Relaxed structures from a DFT study of Hf on Y's site next to a vacancy of Y in Y2O3 (Ia-3); on the Y site with 6 O at a mean 2.28 Å and the Y site with 6 O at a mean 2.28 Å

They can include metastable forms, forms that only their symmetry keeps from distorting, and reference structures, such as a clean host or a free molecule. Many lattices were held, and may come from another functional. Learned potentials proposed many of the starting structures, and made any amorphous part.

A supercell with the defect (1 Hf, 96 O and 62 Y atoms, charge -1, net moment 1 μB), relaxed in HSE06:
159
Lattice="0 -10.6089 -10.6089 -10.6089 10.6089 0 10.6089 0 -10.6089" pbc="T T T"
O 6.763 -6.668 -20.197
O 9.382 -8.92 -19.748
O 1.512 -1.247 -19.499
Y 7.606 -5.308 -18.578
Y -2.342 -0.076 -18.56
Y 5.301 -2.643 -18.23
Y 0.058 2.706 -18.133
O 9.236 -6.323 -17.383
O 3.915 -4.266 -17.419
O 1.395 1.077 -17.371
O 6.353 -6.8 -17.305
O 1.029 -3.847 -17.294
O -1.039 -1.489 -17.22
O 6.784 -3.935 -16.963
O -1.476 1.403 -16.983
O 3.834 -1.389 -16.949
Y 7.948 -7.608 -15.916
Y 5.289 -5.314 -15.924
Y 2.64 -3.006 -15.939
Y -2.646 -2.312 -15.889
Y 0.003 -0.001 -15.914
Y 2.67 2.306 -15.893
O 3.802 -6.724 -14.867
O -1.482 -3.929 -14.858
O 9.113 -3.926 -14.871
O 1.493 -1.38 -14.87
O -3.845 1.376 -14.875
O 6.343 -1.511 -14.551
O 4.251 -3.834 -14.546
O -4.259 -1.49 -14.52
O 1.047 1.491 -14.523
O -1.046 3.814 -14.54
O 3.848 -9.666 -14.391
O 6.67 -6.365 -14.427
O 1.384 -4.259 -14.423
O -1.38 -1.037 -14.398
O 3.915 1.044 -14.419
Y 5.275 -7.973 -13.606
Y 0.006 -2.653 -13.608
Y 2.994 -5.311 -13.256
Y -3.008 0.004 -13.255
Y 2.303 -0.004 -13.258
Y 7.623 0.005 -13.262
Y -2.312 5.309 -13.264
Y -2.285 -5.304 -13.247
Y 0.028 -8.019 -12.897
Y 5.307 -2.661 -12.924
Y -5.325 -2.627 -12.898
Y 0 2.653 -12.916
O -6.706 -0.905 -12.195
O 1.386 -6.324 -12.064
O 6.671 -4.276 -12.117
O -3.926 -4.241 -12.104
O 3.916 -1.057 -12.098
O -1.38 1.042 -12.096
O 1.388 4.248 -12.118
O 1.833 -9.172 -11.968
O 4.277 -6.786 -11.992
O -1.036 -3.799 -11.98
O 1.046 -1.491 -11.987
O -4.25 1.511 -11.998
O 6.247 1.468 -12.003
O 4.26 3.847 -11.991
O -1.029 6.809 -11.999
O 3.81 -3.927 -11.658
O 6.781 -1.391 -11.668
O -1.5 3.918 -11.674
O -1.487 -6.634 -11.627
O -3.832 -1.367 -11.647
O 1.492 1.377 -11.65
Y 7.887 2.329 -10.743
Y 2.671 -7.631 -10.629
Y -5.326 -5.27 -10.604
Y 0.003 -5.315 -10.602
Y -2.655 -2.994 -10.612
Y 2.654 -2.312 -10.611
Y -8.044 -2.229 -10.577
Y -5.322 0.035 -10.611
Y 0.001 0.002 -10.61
Y 5.308 -0.025 -10.612
Y -2.652 2.31 -10.61
Y 2.657 3.002 -10.614
Y -5.299 5.3 -10.611
Y -0.006 5.303 -10.616
Y -2.649 7.609 -10.588
O -1.488 -1.377 -9.568
O 3.816 1.375 -9.56
O -3.817 3.914 -9.559
O 1.475 6.653 -9.614
O 1.5 -3.928 -9.55
O -6.79 1.392 -9.539
O -6.291 -1.466 -9.263
O -1.72 9.064 -9.329
O 1.047 -6.827 -9.213
O -4.249 -3.811 -9.227
O 4.257 -1.503 -9.226
O -1.046 1.488 -9.229
O 1.045 3.794 -9.235
O -4.279 6.767 -9.223
O -1.381 -4.252 -9.112
O 1.382 -1.045 -9.122
O -3.922 1.052 -9.121
O 6.698 1.061 -9.136
O -6.679 4.265 -9.115
O 3.915 4.26 -9.122
O -1.389 6.255 -9.148
Y 0.001 -2.654 -8.307
Y -5.306 2.652 -8.287
Y 5.307 2.653 -8.318
Y -0.034 7.988 -8.314
Y 2.323 -5.297 -7.956
Y -7.622 -0.02 -7.951
Y -2.308 -0.001 -7.96
Y 3.003 -0.006 -7.962
Y -2.994 5.292 -7.958
Y 2.279 5.312 -7.975
Y -0.002 2.65 -7.609
Y -5.29 7.942 -7.611
O -3.919 -1.046 -6.8
O 1.377 1.035 -6.803
O -1.38 4.244 -6.777
O -6.676 6.345 -6.782
O -3.941 9.558 -6.764
O 1.055 -3.797 -6.678
O -1.046 -1.502 -6.694
O -6.333 1.506 -6.655
O 4.259 1.483 -6.669
O -4.253 3.811 -6.664
O 3.818 -1.39 -6.365
O -1.487 1.37 -6.345
O 1.491 3.901 -6.346
O -9.103 3.953 -6.322
O -3.806 6.684 -6.341
Y -0.004 -5.27 -5.283
Y -2.657 -2.315 -5.307
Y -5.301 -0.004 -5.304
Y -0.002 -0.018 -5.311
Y 2.633 2.268 -5.302
Y -2.637 2.99 -5.276
Y -5.288 5.307 -5.291
Y 0.007 5.294 -5.3
Y -7.943 7.62 -5.298
Y -5.324 10.582 -5.293
O 1.571 -1.304 -4.256
O -3.831 1.379 -4.267
O -6.794 3.943 -4.249
O 1.065 1.385 -3.912
O -1.006 3.802 -3.91
O -6.338 6.809 -3.919
O -1.374 -1.057 -3.832
O -3.908 4.257 -3.798
O -9.225 6.382 -3.814
Y 0.02 -2.614 -2.968
Y -5.32 2.656 -3.009
Hf 2.297 -0.018 -2.625
Y -7.609 5.339 -2.634
O -1.538 1.265 -1.669
O -9.32 9.111 -1.594
O -6.796 6.74 -1.036
